According to DFT-r2SCAN, V segregant at the Ti-terminated Mo(110)/TiN(111) coincidence interface (most stable solute position, Γ = 1/0.98 atoms/nm², 14:13 interface supercell, twisted by 0.8°, TiN lattice strained 0.2% and -2.7%) (remark: an idealized interface, with no sites tried inside the TiN) has a shortest V-Mo distance from the solute of 2.64 Å, a Bader charge of the V solute of 0.75 e, a Hirshfeld magnetic moment of the V solute of 0.00 μB and a Voronoi volume of the V solute of 15.3 Å³.